DFT results

[r2SCAN+rVV10] CuSn3As5 (P1, #1): calculated density = 5.68 g cm⁻³, formation energy with respect to competing phases = 30 meV/atom, E_coh per atom = 3.37 eV atom⁻¹, total density of states (TDOS) at EF = 0.04 per eV per atom
[DFT (r2SCAN)] AgTiNbO5 (P21/c, #14): calculated density = 4.97 g cm⁻³, formation energy with respect to competing phases = 32 meV/atom, E_coh per atom = 6.05 eV atom⁻¹
[PBEsol+DMFT at 600 K] MnTaN (P4/nmm, #129), double counting: following, bands: pbesol, kelvin: 600: magnetic-ion contribution to the states at the poorer edge of the DMFT gap (0 if there is no gap or a wide band sets it) = 0.00 %
[DFT (r2SCAN)] MgSi5 (Pbcm, #57): calculated density = 2.21 g cm⁻³, formation energy with respect to competing phases = 90 meV/atom, E_coh per atom = 4.14 eV atom⁻¹, total density of states (TDOS) at EF = 0.05 per eV per atom
[r2SCAN+U] HfV4O6 (Pnma, #62): maximum local magnetic moment = 2.12 μ_B, magnetisation μ0M = 0.00 T, energy of the lowest non-ferromagnetic order relative to the ferromagnetic state = -345 meV per magnetic atom
[DFT (r2SCAN)] NbO(PO4) (Pnma, #62): calculated density = 3.69 g cm⁻³, formation energy with respect to competing phases = 11 meV/atom, E_coh per atom = 6.12 eV atom⁻¹
[DFT (r2SCAN)] SrW2Ni (I4/mmm, #139): magnetic moment = 0.0 μB per atom
[r2SCAN+rVV10] K3BiTe3 (P213), (111) surface: specific surface energy = 0.3 J/m2
[r2SCAN+rVV10] In2GeS5 (Imm2, #44): magnetic moment = 0.0 μB per atom
[DFT (r2SCAN)] Mn5NiSi6 (P3, #143): V/N = 12 Å³/atom
[r2SCAN+U+rVV10] FePdSbO5 (P-1) (remark: the magnetic order is undecided): maximum local magnetic moment = 4.02 μ_B, magnetisation μ0M = 0.00 T, absolute spin polarisation at the Fermi level = 0.00 %, energy of the lowest non-ferromagnetic order relative to the ferromagnetic state = -69 meV per magnetic atom
[DFT (r2SCAN)] CaMn2GeN4 (P21/c, #14): V/N = 12 Å³/atom